DFT results

PBEsol+DMFT predicts that a neutral vacant Mn site (site 2 of 2) in LaMn4Se8 in R-3m, rhombohedral (calculated in a cell of 26 atoms) has a largest screened d-shell local moment in the paramagnetic phase of 3.277 μB and an instantaneous d-shell moment (maximum over sites) of 3.506 μB.